Simulation summary

Formula	Space group	Method	Result
BaPdAsO₆	P312	rev-vdW-DF2	calculated E_gap 0.00 eV
Ti₂Mo₂S₅Te₃	P3m1	MS-B86bl	density of states within about 0.4 eV of the Fermi energy 0.419 states/eV per atom